CaSc2Te4 (space group P2/m), at 600 K by r²SCAN+rVV10 → upper cut-off frequency enclosing 50% of the integrated spectral thermal conductivity κ(ω) for 100 nm grains 57 cm-1, upper cut-off frequency enclosing 90% of the integrated spectral thermal conductivity κ(ω) for 100 nm grains 120 cm-1
BaNiMo₂O₈ (space group R3̄), at 600 K by r²SCAN+U → upper cut-off frequency enclosing 50% of the integrated spectral thermal conductivity κ(ω) for 100 nm grains 50 cm-1, upper cut-off frequency enclosing 90% of the integrated spectral thermal conductivity κ(ω) for 100 nm grains 319 cm-1